| formula | method | E_f [eV/atom] | lab value |
|---|---|---|---|
| 4H-SnS2 | PBE+D3(BJ) | -0.55 | SnS2 (berndtite, P-3m1): formation enthalpy -40 kcal/mol |